Within r2SCAN meta-GGA, the Mn_Nb defect in hexagonal NbLiO2 in P63/mmc (1 in 8) is found to have a length of lattice vector a of 2.903 Å, a c lattice constant of 10.39 Å, an average bond length at the dopant site (6 nearest neighbors) of 2.169 Å and a per-atom volume change ΔV/V_0 of -0.400 %.
Ca2NiTe4O10Cl2 in P-1 was studied in PBEsol+DMFT, where its largest long-lived d-shell local moment in the paramagnetic state equals 1.864 μ_B and its max. instantaneous d moment equals 1.901 μ_B.
rhombohedral PtRu6 in R-3m was studied in PET-OMAD-S (machine-learned potential), where its isotropic shear modulus μ (Hill approximation) equals 181.6 GPa, its Young's modulus (Voigt–Reuss–Hill average) equals 456.9 GPa, its stiffness matrix element C11 equals 592.9 GPa, its stiffness matrix element C12 equals 200.9 GPa, its stiffness matrix element C13 equals 164.4 GPa and its stiffness matrix element C33 equals 590.2 GPa.
Within DFT-LDA, hexagonal CuNaS in P63/mmc is found to have a computed widest band gap in the vicinity of the Fermi level of 0.477 eV and a computed occupied-unoccupied gap of 0.477 eV.
Within DFT (PBEsol), the Ir_i[0] defect in tetragonal Ir4TiLa2Ge3 in P-4m2 (30-atom cell) is found to have a DOS near E_F (about ±0.4 eV) of 0.551 states/eV per atom.
The Cd_Ta defect in monoclinic TaLaO4 (1 in 4) was studied in r2SCAN meta-GGA, where its largest local spin magnetic moment μ_spin equals 0.635 μ_B.
Within DFT-LDA, the V_As[0] defect (4-fold site) in tetragonal CuNi4Y2As3 in P-4m2 (30-atom cell, from the pure elements) (remark: doubtful: it includes the strain energy of another functional's geometry) is found to have a formation energy of 4.0 eV.
cubic VNb2Ti in F-43m was studied in SevenNet-0 (machine-learned potential), where its enthalpy of formation equals 0.1 eV per atom.
Within r2SCAN meta-GGA, a (001)-oriented orthorhombic CoHfAs surface in Pnma (10.7 Å film) is found to have a DOS near E_F (about ±0.2 eV) of 0.561 states/eV per atom.
Within DFT (PBEsol), tetragonal RaLi2GeSe4 in I-42m (remark: without LO-TO splitting) is found to have a highest phonon wavenumber at q = 0 (without LO–TO splitting) of 303 1/cm.
a (100)-oriented monoclinic Mo10Ta surface in C2/m (16.8 Å film) was studied in HSE06 hybrid DFT, where its DOS near E_F (about ±0.2 eV) equals 0.523 states/eV per atom.
Within r2SCAN meta-GGA, Cu substituting for Fe in Fe2AlSi in P4/mmm (1 in 16) is found to have a ΔE_sub of 0.0 eV.